r2SCAN on HSE06 geometries predicts that Mn on B's site in BN (F-43m) (charge 0, spin 2, about D2d symmetry, nucleus: B with 4 N at 1.55 to 1.57 Å, 4.44 Å from the atom with the most spin, mean of 12 alike) (remark: the ground state is unsure) has a ¹¹B quadrupolar coupling constant C_Q of -0.10 MHz and an integrated spin magnetization in the atom's Voronoi volume of 0.000 electrons.
hybrid DFT (HSE06) predicts that a N_{O}-N_{O} pair in o-hafnium oxide (Pca2₁) (charge +3, spin 1/2, on the O site with 3 Hf at a mean 2.10 Å and the O site with 4 Hf at a mean 2.18 Å, about C1 symmetry) (remark: the electron may be partly the host's own) has a net spin magnetization summed over all Hf sites of 0.10 electrons, a net spin magnetization summed over all N sites of 0.79 electrons and a net spin magnetization summed over all O sites of 0.12 electrons.
r2SCAN+rVV10 gives the band of the Mo-O stretch of O bonded to Ga and Mo (mixed with the Ga-O stretch of O bonded to Ga and Mo; bend of OH bonded to two Zn; one mode per cell) at the reacting site before the step O-MoO2Cl* + H2O → O-MoO2(OH)* + HCl (earlier: MoO2Cl2 binds at O-H and loses Cl as HCl) on amorphous InGaZnO₄ surface with 6.9 OH groups per nm² (1.2 nm² cell) (remark: such values missed their lab check in r2SCAN+rVV10; one small patch, and a learned potential made the glass) a harmonic frequency of 841 cm-1 and an ω_harm (D in place of H) of 838 cm-1.
B3LYP-D4/C-PCM gives the aqueous cleavage of the Si-O bond of Si(C(CH3)3)(OH)2-OSiH3 (a cluster model of a low-k film or a silane's monolayer) by HF (3 further explicit waters, etchant at 1 mol/L, associative path) (remark: this method missed its lab check) an increase in Gibbs energy at 25 °C across the pair of points setting the barrier in ωB97M-V of 87.4 kJ mol⁻¹.
HSE06 on r2SCAN geometries predicts that a Zn atom (bonded to 4 O at 1.93 to 2.01 Å) in amorphous Ga-Zn oxide (Ga:Zn = 1:5) (defect-free, quenched sample 3) (remark: such values missed their lab check; a learned potential made the glass) has a ⁶⁷Zn quadrupolar coupling constant C_Q of 16.0 MHz.
PBE0-D3(BJ)/SMD//B3LYP-D4 gives the aqueous oxidation of the Zn-S bond of Zn(OH)(H2O)2-SH (a cluster model of ZnS) by Br2 (3 further explicit waters, etchant at 1 mol/L, multistep oxidation) (remark: this method missed its lab check; the vibrations don't confirm a saddle; includes the metal's uptake of water; the metal may hold too few waters) a Gibbs energy of the third activated complex (Zn-Br bond forming) minus the summed Gibbs energies of the individual reactants at 25 °C of -142.4 kJ mol⁻¹.
r2SCAN ΔSCF on r2SCAN+rVV10 geometries predicts that a Mg atom (in C5H5Mg; bonded to 5 C, and to 2 O of the surface) of the adsorbed product of the step O-H* + MgCp2 → O-Mg(C5H5)* + CpH on hydroxylated bixbyite In2O3(111), with 3.4 bridging OH per nm² (coverage 0.56 per nm²) (remark: its lab check passed, but had no case like this; its calibration, in a metal, may not carry over; the product may have lower forms) has a Mg 2p3/2 core-level binding energy (CLBE, from the surface's pre-adsorption vacuum level, aligned to one measured peak) of 54.61 eV.
hybrid DFT (HSE06) gives a Ca_{Y}-Ca_{Y} pair in cubic yttrium oxide (charge -1, spin 1/2, on the Y site with 6 O at a mean 2.28 Å and the Y site with 6 O at a mean 2.28 Å, about C1 symmetry, nucleus: O with 2 Y at 2.29 to 2.32 Å and 2 Ca at 2.49 to 2.63 Å, with the most spin) (remark: this charge is never the stable one) an oxygen-17 hyperfine interaction tensor eigenvalue closest to zero of 83.2 MHz, an oxygen-17 hyperfine interaction tensor eigenvalue with the middle absolute value of 84.6 MHz, a ¹⁷O principal hyperfine coupling constant (largest in magnitude) of -281 MHz and a core spin-polarisation contribution to A_iso(¹⁷O) of 104 MHz.
r2SCAN-D4//ωB97X-D3(BJ) predicts that gaseous Pt(MeCp)Me2(NH2) (name: amidodimethyl(methylcyclopentadienyl)platinum) (remark: not checked against measurements) has a VIE of 7.66 eV, an adiabatic ionization energy (AIE) of 6.62 eV, an adiabatic electron affinity (AEA) for forming the rearranged anion of 1.08 eV and a vertical detachment energy of the rearranged anion of 2.66 eV.
r2SCAN ΔSCF on r2SCAN+rVV10 geometries predicts that a surface Si atom (bonded to 2 Si and 4 Ti, and to C of the adsorbate; 0.2 Å above the adsorbate-free surface's top heavy atom) beside intact adsorbed CH3 on clean C54-TiSi₂(001) slab (coverage 0.64 per nm²) (remark: its lab check passed, but had no case like this; the thin slab distorts; the surface is metastable, as it has a lower form) has an E_B(Si 2p3/2) (E_F = 0, calibrated to one experimental line) of 99.40 eV, a Si 2p3/2 BE shift from the substrate signal of 0.42 eV, an initial-state component of the Si 2p3/2 binding energy shift with respect to the substrate line of 0.40 eV and a Si 2p3/2 XPS shift due to final-state effects, measured from the substrate's own peak of 0.02 eV.
r2SCAN+rVV10 predicts that rocksalt-structured Al₀.₇₅Sc₀.₂₅N with 4.17% of its cation sites taken by Ca and 4.17% by Hf (stress-free, one quasi-random Al32Sc12Hf2Ca2N48 cell) (remark: this method missed its lab check) has an energy difference from the wurtzite phase, E − E_wurtzite of 141.7 meV per formula unit.
PBEsol + spin-orbit coupling + Landauer transport predicts that Cu at the Σ3 (111)[1-10] symmetric tilt grain boundary in bcc W (interstitial, 2.87 solute atoms per nm²) (remark: the same calculation in r2SCAN missed its lab check on pure metals' clean boundaries; may not be converged) has an excess specific resistance relative to the clean boundary of -0.25 fΩ m², a specific resistance (resistance × area) of 1.19 fΩ m², a 1 − T̄ (T̄ = mean electron transmission probability) of 48.5 % and an area-normalized Landauer conductance of 0.4080 ×10¹⁵ S/m².
r2SCAN+rVV10 gives the etch step *PH + HCl(g) → Cl (on 1 In) + *PH-H (HCl splitting its H-Cl bond; once the site has reacted with 1 HCl) on (110) face of InP with no preadsorbed species (1.47 nm² cell) a ΔE_ZPE, adsorbed reactant to TS of -0.04 eV, a ZPE(TS) − ZPE(separated reactants) of -0.05 eV, a ΔZPE for reactant adsorption of 0 eV and a zero-point energy correction to the reaction energy relative to the separated reactants of 0.05 eV.
transition-state theory on PBEsol with r2SCAN+rVV10's prefactor predicts that an isolated Zr adatom at the A-type step (square microfacet) of Re(0001) (remark: the same calculation in r2SCAN+rVV10 missed its lab check on barriers) has a terrace hopping rate per path at 25 °C of 1.2e+10 s⁻¹ and a terrace hopping rate per path at 100 °C of 3.4e+10 s⁻¹.
rev-vdW-DF2 predicts that gaseous Mg(C8H20N2)(hfac)2 (C8H20N2 has SMILES CCN(CC)CCN(C)C) (from the crystal with space group P21/c, 4 formula units per primitive cell, an ordered model of a disordered crystal) has a lowest harmonic vibrational frequency of 12 cm-1.
r2SCAN-D4//ωB97X-D3(BJ) predicts that the gas-phase ion-pair formation e⁻ + Co(EtCp)(OH) → Co(EtCp)⁺ + OH⁻ + e⁻ (remark: not checked against measurements) has a thermodynamic threshold (T = 0 K) of 9.11 eV.
optB88-vdW//rev-vdW-DF2 predicts that an adlayer of atomic N on Al/Cu-terminated θ-CuAl₂(101) (1.41 nm² cell) (remark: not checked against measurements; the surface itself rearranges; at best metastable in rev-vdW-DF2; lies above a mixture of thinner and denser layers in rev-vdW-DF2) has an adlayer formation energy per adsorbate at 2.1/nm², with gas-phase N₂ as the reference state of -1.27 eV.
LAK on r2SCAN geometries gives an O atom (bonded to 4 In; 3.53 Å from the defect) at interstitial H (charge +1; as a hydroxyl; nearest metals In at 2.8 Å, Zn at 2.8 Å, In at 2.9 Å, Ga at 3.4 Å and In at 3.7 Å) in a-In–Ga–Zn–O with cation ratio In:Ga:Zn = 10:1:1 (remark: such values missed their lab check; a learned potential made the glass; includes a lasting rearrangement of the glass) a ¹⁷O quadrupolar coupling constant C_Q of 2.33 MHz.
r2SCAN+rVV10 gives Ge(111), with one H on each top Ge atom, after adsorbing 1.6 O per nm² (1.25 nm² cell) a total number of ruptured back bonds in the cell of 0.
r2SCAN+rVV10 predicts that the polar Pca2₁ phase of ZrO₂ with 12.5 cat.% Gd and compensating vacancies on 3.12% of O sites (clamped to the polar phase's (111) plane at 0% biaxial strain, in its own lowest orientation, one quasi-random Zr28Gd4O62 cell) (remark: not checked against measurements; 4f levels left out) has a calculated E_gap (counting any defect levels) of 3.91 eV.
r2SCAN on r2SCAN+rVV10 geometries gives a C atom (in C2H6N; bonded to 3 H and N; one of 2 alike) of reacted SiMe3(NMe2) (split into C3H9Si (on O) and C3H9N (with CH3 from the slab, with no bond to the surface)) on (101) facet of SiO₂ in the α-cristobalite phase capped with 4.9 OCH₃ per nm² (coverage 0.61 per nm²) (remark: other products may be lower) a ground-state partial charge on C from Bader analysis of 0.37 e, a Bader charge of C with the core hole (hole charge included) of -0.78 e, a screening electrons gained by the adsorbate with the core hole (Bader count, which overstates charge transfer) of 0.17 and a difference between the highest and lowest initial-state C 1s shifts of like atoms of 0.16 eV.
harmonic transition-state theory on optB88-vdW//rev-vdW-DF2 predicts that the step HCOOH* → CHOH* + O* on p-cymene-precovered Ru(10-15) (0.6 p-cymene/nm²) (1.69 nm² cell, cymene: p-cymene) (remark: the same calculation in rev-vdW-DF2 missed its lab check on clean surfaces' barriers; an adsorbed state may be short-lived; the barrier may be far too high, as the path may not begin at the reactant's lowest pose; the search may have missed a lower arrangement of the layer) has a log10 of the rate constant of the forward reaction in s⁻¹ at 200 °C of 4.1, a log10 of the rate constant of the forward reaction in s⁻¹ at 300 °C of 5.7 and a log10 of the rate constant of the forward reaction in s⁻¹ at 400 °C of 6.8.
r2SCAN+rVV10 on rescaled rev-vdW-DF2 geometries gives one Mn atom in Cu(100) (substitutional site, top surface layer) (remark: the same calculation in rev-vdW-DF2 missed its lab check on pure metals) a substitution energy relative to an isolated Mn atom and bulk Cu of -3.51 eV and an energy of segregation from the corresponding site 5.4 Å deep to this site (negative if favorable) of -0.15 eV.
optB88-vdW//rev-vdW-DF2 predicts that the reaction Rh(Me-amd)(CO)2* → Rh(CH3NC(CH3)NCH2)(CO)2* + H* on Rh(111) precovered with 11.4 Al per nm² (1.57 nm² cell, Me-amd: N,N'-dimethylacetamidinate) (remark: the same calculation in rev-vdW-DF2 missed its lab check on clean surfaces' barriers; the layer has a lower arrangement that the search missed; the surface itself rearranges; the search may have missed a lower arrangement of the layer) has a TS energy vs. gas-phase reactant of -2.88 eV.